| Compound | Space group | Functional | Transport spin polarization P<sub>t</sub> [%] |
|---|---|---|---|
| La2 Ru1 Sr1 | R3m, No. 160 | r²SCAN | 15 |